DFT results

Within G0W0+BSE, tetragonal RbAgCaH4 [No. 107] is found to have a binding energy of the lowest zero-momentum exciton of 0.808 eV, a first bright exciton energy E_X of 3.136 eV and a RI at 589 nm (incl. excitons) of 2.203. rhombohedral CsKSe [No. 166] was studied in PET-OMat-S (machine-learned potential), where its formation energy equals -1.08 eV atom⁻¹.